First-principles data

Task: estimate the SevenNet-l3i5 (machine-learned potential) result for lutetium indium gallium oxide (LuInGa2O6) in P-3m1.
Answer: lowest optical-branch frequency at the BZ center (negative for an imaginary mode) 76.15 cm⁻¹

Task: estimate the PET-MAD-S 1.6 (machine-learned potential) result for a 2D slab of AsCl3.
Answer: lowest optical-branch frequency at the BZ center (negative for an imaginary mode) -155.1 cm⁻¹

Task: estimate the PET-OMat-S (machine-learned potential) result for intermetallic Ru4IrNi3 in Fmm2.
Answer: lowest optical-branch frequency at the BZ center (negative for an imaginary mode) 102.9 cm⁻¹

Q: What does PET-MAD-S 1.6 (machine-learned potential) give for Sn2Ge2SeTe3 in Cm?
A: The lowest optical-branch frequency at the BZ center (negative for an imaginary mode) is 46.31 cm⁻¹.